Calculated properties

Task: estimate the DFT (PBEsol) result for La2LiAg3 [R-3m].
Answer: density of states N(E) averaged over approximately E_F ± 0.4 eV 1.012 states/eV per atom